First-principles data

Compound & Symmetry & Case & Theory & Remark & Result \\
\hline
ordered Sn0.5Ge0.4375Si0.0625 & P1 & - & LDA & doubtful & DOS within ~0.4 eV of E_F 0.103 states/eV per atom \\
Al5Co5Ni2 & C2 & Co(Ni)⁰, 36-atom cell & HSE06 & doubtful: the cells may be in different spin or electronic states, so their differences needn't come from the stated change & DOS within ~0.4 eV of E_F 0.225 states/eV per atom; spin polarization ratio near the Fermi energy -22.84 %; total magnetization of the cell 27.8 μB; largest on-site spin moment 1.947 μB \\
AuCo3Cu4Ru & Imm2 & - & PBEsol & - & DOS within ~0.4 eV of E_F 1.007 states/eV per atom; spin polarization ratio near the Fermi energy -46.07 %; largest on-site spin moment 1.689 μB \\
AsMo3P6SbW & Cm & - & HSE12s & - & DOS within ~0.4 eV of E_F 0.135 states/eV per atom \\
ordered Hf1.75Ti0.25Ir & Imma & middle pair & HSE06 & - & DOS within ~0.4 eV of E_F 0.618 states/eV per atom \\
F5Pd2 & P-1 & - & HSE06 & - & DOS within ~0.4 eV of E_F 0.252 states/eV per atom \\
Ge6MoTi2 & C222 & Nb(Ti), 1 in 8 & PBEsol & - & DOS within ~0.4 eV of E_F 0.368 states/eV per atom \\
AlC3Ti4 & P6_3/mmc & Hf(Ti) (3-fold site), 12.5% Hf & HSE06 & - & DOS within ~0.4 eV of E_F 0.199 states/eV per atom \\